DFT results

DFT (LDA) run on ordered Cd0.5Mg0.5Se (Pmc21) finished: computed band gap = 1.48 eV
WC run on Li2SiO3 (Cmc21) finished: computed band gap = 5.29 eV
DFT-HSE06 run on ZrMoSe3Te (P3m1), +3% shear strain between [1-100] and [0001] finished: electronic DOS in a window of about ±0.2 eV centered on the Fermi energy = 0.233 states/eV per atom
DFT-PBEsol run on BaLaSi2Ge2 (P-3m1) finished: formation enthalpy = -0.58 eV/atom
DFT-PBEsol run on Mn3Si (Pm-3n) finished: lattice parameter a = 4.395 Å, crystal density = 7.548 g/cm3, mean NN distance = 2.262 Å, average distance from Mn to its 14 nearest neighbors = 2.554 Å; vs expt.: Mn3Si (cubic, Fm-3m): density = 6.6 g/cm³ (theoretical density)
GFN1-xTB (tight binding) run on Al4NP2As (P-4m2) (remark: without LO-TO splitting) finished: highest phonon wavenumber at q = 0 (without LO–TO splitting) = 430 cm^-1
DFT-r2SCAN run on MgCO3 (P321) finished: lattice parameter a = 4.617 Å, c lattice constant = 7.614 Å, crystal density = 2.989 g/cm3, mean NN distance = 1.452 Å, distance from magnesium to the closest atom in its first coordination shell = 2.089 Å, distance from Mg to its farthest first-shell neighbor = 2.129 Å; vs expt.: MgCO3 (magnesite, R-3c): density = 3 g/cm³ (specific gravity)
DFT-PBEsol run on IrPt3Rh4 (R-3m), at 1.5 GPa finished: electronic DOS in a window of about ±0.2 eV centered on the Fermi energy = 1.485 states/eV per atom
OFR2 run on Fe6ZnGe (P4/mmm) finished: electronic DOS in a window of about ±0.2 eV centered on the Fermi energy = 0.435 states/eV per atom, spin polarisation near the Fermi level = -44.25 %, maximum spin magnetic moment on a single atom = 2.511 Bohr magnetons
DFT-r2SCAN run on CaAlSi (Cmcm) finished: electronic DOS in a window of about ±0.2 eV centered on the Fermi energy = 0.422 states/eV per atom, free-carrier plasma energy averaged over all directions = 4.613 eV, (ρλ)_avg over directions = 16.22 10⁻¹⁶ Ω m²
DFT-r2SCAN run on Rb2CdF2I2 (I4/mmm) finished: crystal density = 4.737 g/cm3, mean NN distance = 2.707 Å, lattice parameter a = 4.816 Å, c lattice constant = 17.39 Å, d_avg (I site to first-shell neighbours) = 2.852 Å
r2SCAN+SOC run on SnGe3Si6 (R3m), +2.4% biaxial strain in the (0001) plane, other dimensions held finished: computed band gap = 0.15 eV
vdW-DF-cx run on Nb finished: electronic DOS in a window of about ±0.2 eV centered on the Fermi energy = 1.529 states/eV per atom, ⟨vF⟩ = 5.624 10⁵ m/s
DFT-PBEsol run on Sc2IrAg (P4/mmm) finished: mean atomic volume = 17.5 Å³/atom
r2SCAN+D3(BJ)-ATM run on RuIr3 (I4/mmm) finished: electronic DOS in a window of about ±0.2 eV centered on the Fermi energy = 0.868 states/eV per atom, ⟨vF⟩ = 6.660 10⁵ m/s
PET-OMat-S (machine-learned potential) run on SnPb3STeSe2 (Pmm2), +2% uniaxial strain along [100], other dimensions held (remark: without LO-TO splitting) finished: highest phonon wavenumber at q = 0 (without LO–TO splitting) = 179 cm^-1
DFT-r2SCAN run on CaCd2Zn2Te5 (R3m) finished: lowest Γ-point phonon frequency excluding acoustic modes (imaginary reported as negative) = 11.70 cm^-1
PET-OMat-S+D3(BJ) (machine-learned potential) run on RbAgS (P63/mmc) finished: bulk modulus = 34 GPa
GFN1-xTB (tight binding) run on ordered Sn0.4Si0.6 (Imm2) finished: mean atomic volume = 26.0 Å³/atom
DFT-PBEsol run on MnRuNiAl (F-43m), +0.75% uniaxial strain along [001] finished: magnetization M = 0.99 μ_B/atom
DFT (LDA) run on SnTe3 (P4/mmm) finished: lowest Γ-point phonon frequency excluding acoustic modes (imaginary reported as negative) = 39.86 cm^-1
PET-OMat-S (machine-learned potential) run on CsZn4BiAs2 (P4/mmm), -2% uniaxial strain along [001] finished: mean atomic volume = 26.0 Å³/atom
AM05 run on L21 MnFe2Si, -1.5% uniaxial strain along [001] finished: magnetization M = 0.75 μ_B/atom; vs expt.: unstrained MnFe2Si (L2_1, Fm-3m): saturation moment per atom = 0.44 μB
DFT-PBEsol run on Sm2ZnIn (P4/mmm) finished: lattice parameter a = 3.646 Å, c lattice constant = 7.809 Å, crystal density = 7.693 g/cm3, mean NN distance = 3.189 Å